At the DFT (PBEsol) level, a (001)-oriented ordered NiGe₀.₅Si₀.₅ surface (space group No. 11) (thickness t = 17.0 Å) shows a work function of 4.51 eV.

According to r2SCAN+D3(BJ), ordered Al₀.₆₂₅In₀.₁₂₅Ga₀.₂₅Te₀.₃₇₅Se₀.₆₂₅ (space group No. 6) has a formation energy of -0.61 eV/atom.

According to PET-MAD-S 1.6 (machine-learned potential), In replacing Hg (In_{Hg}) in ordered Zn₀.₅Hg₀.₅S₀.₅Se₀.₅ (space group No. 25) (1/8 substitution) has a substitution energy of -0.90 eV.

At the MS2 level, a (010)-oriented In₃P₂As surface (space group No. 44) (thickness t = 12.8 Å) shows a computed smallest direct gap of 1.029 eV.